Computed values

With PBEsol, we obtain for Pd substituting for Rh in RhCo3 (space group P-6m2) (25% Pd) a D(E) averaged from about 0.4 eV below to about 0.4 eV above EF of 1.073 states/eV per atom, a degree of spin polarisation around EF of -34.04 %, a total spin moment per cell of 21.81 μB and a largest atomic spin magnetic moment of 1.732 μB.

Calculations on the (11-20) surface of Zn2STe (space group R3m) (4.0 Å film) with PBEsol yield an E_surf of 0.24 J m-2.

With SevenNet-0 (machine-learned potential), we obtain for MnFeNi₂(110) (space group P4/mmm, no. 123) (t_film = 3.7 Å) an E_surf of 1.46 J m-2.

With LDA, we obtain for GaAl₂PAs₂(11-20) (space group P3m1, no. 156) (t_film = 4.0 Å) (remark: doubtful: it includes the strain energy of another functional's geometry) an E_surf of 0.76 J m-2.

With HSE06@PBE, we obtain for the (010) surface of GeSiO4 (space group P21/c) (8.7 Å film) a calculated bandgap energy of 4.61 eV.

With SevenNet-0 (machine-learned potential), we obtain for ordered Cd₀.₅Hg₀.₅S (space group Pmn2₁, no. 31) a cell volume per atom of 26.8 A^3/atom.

With PBE, we obtain for NiAs-type SnCu (space group P6₃/mmc, no. 194) a D(E) averaged from about 0.2 eV below to about 0.2 eV above EF of 0.331 states/eV per atom and a Fermi velocity averaged over the Fermi surface of 11.11 10⁵ m/s.

Calculations on ordered LiBa₀.₅Sr₀.₅B₃S₆ (space group P1, no. 1) with r2SCAN (remark: doubtful) yield a hole conductivity effective mass (directional harmonic mean) of 1.797 mₑ.

With r2SCAN, we obtain for TiNbCu₂(110) (space group P4mm, no. 99) (t_film = 6.6 Å) a mean nearest-neighbor separation of 2.544 Å, a slab thickness d between the centres of the outermost atoms of 4.446 Å and a minimum distance between any two atoms of 2.479 Å.

Calculations on the (11-20) surface of ZnSiN2 (space group R3m) (9.3 Å film) with PW91 (remark: doubtful: it includes the strain energy of another functional's geometry) yield an E_surf of 1.16 J m-2.

With LDA (VWN), we obtain for the (001) surface of WMo2 (space group Fmmm) (20.2 Å film) a D(E) averaged from about 0.2 eV below to about 0.2 eV above EF of 0.742 states/eV per atom.

Calculations on BaAl₂Te₄(100) (space group I422, no. 97) (t_film = 16.9 Å) with PET-MAD-S 1.6+D3(BJ) (machine-learned potential) yield an E_surf of 0.30 J m-2.

With PBE+D3(BJ), we obtain for RbCl (space group Pm-3m) a calculated direct band gap of 5.231 eV. As measured, RbCl (NaCl structure, Fm-3m) has a band gap of 8.35 eV.

With PBE+D3(BJ), we obtain for Hf3SSe5 (space group Cm) a mean Hf–neighbor distance (6 nearest neighbors) of 2.648 Å.

Calculations on ordered Hf₀.₅Ti₀.₅O₂(100) (space group P-42₁m, no. 113) (t_film = 9.5 Å) with HSE06 yield a calculated direct band gap of 4.564 eV.

Calculations on CsRbPdBiAs (space group Amm2, no. 38) with r2SCAN (remark: doubtful: it includes the strain energy of another functional's geometry) yield a mixing enthalpy with respect to Amm2 Cs₂PdBiAs and Amm2 Rb₂PdBiAs of -1.574 meV/atom.